Calculated properties

| Formula | Case | Functional | Remark | Fragmentation energy at 0 K [eV] |
|---|---|---|---|---|
| loss of H⁻ from gaseous CdH2⁻ to give CdH | - | ωB97M-V//ωB97X-D3(BJ) | not checked against measurements; the ion is at best metastable | 2.14 |
| gas-phase fragmentation [MoO(NH2)]⁺ → [MoO]⁺ + NH2 | - | ωB97M-V//ωB97X-D3(BJ) | not checked against measurements; a ground state's spin is unsure | 4.01 |
| loss of neutral SiH3 from PH(SiH3)⁻ to form PH⁻ in the gas phase | - | ωB97M-V//ωB97X-D3(BJ) | not checked against measurements | 3.72 |
| removal of one neutral iodine atom from AsH2I⁺ in vacuum to leave AsH2⁺ | - | ωB97M-V//ωB97X-D3(BJ) | not checked against measurements; the ion may have a lower form | 1.94 |
| the gas-phase dissociation HfBr(NMe2)3⁻ → HfBr(NMe2)2 + NMe2⁻ | - | ωB97M-V//ωB97X-D3(BJ) | not checked against measurements; the ion is at best metastable; a dipole-bound anion wouldn't show in this basis | 3.43 |
| gas-phase dissociation iBu⁻ → iPr⁻ + CH2 | parent molecule: isobutyl radical | ωB97M-V//ωB97X-D3(BJ) | not checked against measurements | 4.45 |
| the gas-phase dissociation ZnEt2(thf)⁺ → ZnEt(thf)⁺ + C2H5 | thf: tetrahydrofuran | ωB97M-V//ωB97X-D3(BJ) | not checked against measurements | 0.60 |
| gas-phase dissociation BCl2(OMe)⁻ → BCl2 + OCH3⁻ | - | ωB97M-V//ωB97X-D3(BJ) | not checked against measurements; the ion is at best metastable | 3.99 |
| loss of neutral CO from MoCl(CO)2⁻ to form MoCl(CO)⁻ in the gas phase | - | ωB97M-V//ωB97X-D3(BJ) | not checked against measurements | 2.14 |
| gas-phase dissociation MgH(vinyl)⁻ → MgH + C2H3⁻ | - | ωB97M-V//ωB97X-D3(BJ) | not checked against measurements | 2.51 |
| gas-phase dissociation AlH3(OMe2)⁻ (in loosely held pieces) → AlH2(OMe2) + H⁻ | - | ωB97M-V//ωB97X-D3(BJ) | not checked against measurements; the ion is at best metastable; a dipole-bound anion wouldn't show in this basis | 2.55 |
| gas-phase dissociation iPrNH2⁺ → CH3CH(CH2)NH2⁺ (rearranged) + H | parent molecule: isopropylamine | ωB97M-V//ωB97X-D3(BJ) | not checked against measurements | 0.38 |
| gas-phase fragmentation [Sb(NH2)2]⁺ → [Sb(NH2)]⁺ + NH2 | - | ωB97M-V//ωB97X-D3(BJ) | not checked against measurements | 3.49 |
| the gas-phase dissociation Ru(PhEt)(dmbd)⁻ → Ru(dmbd)⁻ + PhEt | PhEt: ethylbenzene, dmbd: 2,3-dimethylbutadiene | ωB97M-V//ωB97X-D3(BJ) | not checked against measurements; the ion is at best metastable | 2.23 |
| gas-phase dissociation Ga(NMe2)3⁻ → Ga(NMe2)2 + NMe2⁻ | - | ωB97M-V//ωB97X-D3(BJ) | not checked against measurements | 2.78 |
| the gas-phase dissociation SiFBr⁺ → SiBr + F⁺ | - | ωB97M-V//ωB97X-D3(BJ) | not checked against measurements | 13.88 |
| removal of one neutral bromine atom from SiHFBrI⁺ in vacuum to leave SiHFI⁺ | - | ωB97M-V//ωB97X-D3(BJ) | not checked against measurements | 1.76 |
| loss of F⁻ from gaseous SiFBr2⁻ to give SiBr2 | - | ωB97M-V//ωB97X-D3(BJ) | not checked against measurements | 4.25 |
| gas-phase dissociation AlH2(OiPr)⁺ → AlH(OiPr)⁺ + H | - | ωB97M-V//ωB97X-D3(BJ) | not checked against measurements | 0.76 |
| gas-phase dissociation InH2(tBu)⁺ → InH2 + tBu⁺ | - | ωB97M-V//ωB97X-D3(BJ) | not checked against measurements | 1.29 |
| gas-phase dissociation Ru(EtCp)Et⁻ → Ru(EtCp)⁻ + C2H5 | - | ωB97M-V//ωB97X-D3(BJ) | not checked against measurements; a ground state's spin is unsure | 3.16 |
| dissociation of SF5⁻ into SF4⁻ and F in the gas phase | - | ωB97M-V//ωB97X-D3(BJ) | not checked against measurements | 4.21 |
| removal of one neutral iodine atom from MoOClI⁺ in vacuum to leave MoOCl⁺ | - | ωB97M-V//ωB97X-D3(BJ) | not checked against measurements | 2.17 |
| the gas-phase dissociation ScCl3(SMe2)⁺ → ScCl3 + Me2S⁺ | - | ωB97M-V//ωB97X-D3(BJ) | not checked against measurements | 0.35 |